HfSeTe (Pm), sheet, 2 layers; DFT-LDA; DOS within ~0.2 eV of E$_{F}$: 0.129 states/eV per atom
VO (P4/nmm); PBEsol+DMFT; theoretical E$_{gap}$: 0.0 eV